tetragonal SiS2 (I-42d), -1.5% uniaxial strain along [001]; r2SCAN meta-GGA; energy relative to the unstrained cell 0.403 meV/atom; uniaxial stress, positive in tension -0.387 GPa
WC-type NbN, strained +1.2% in shear between [11-20] and [0001]; MACE-MPA-0 (machine-learned potential); energy relative to the unstrained cell 0.692 meV/atom; shear stress 1.664 GPa